monoclinic Mg3Se2S (C2) | r2SCAN+rVV10 | modulus of rigidity 18 GPa | E 49 GPa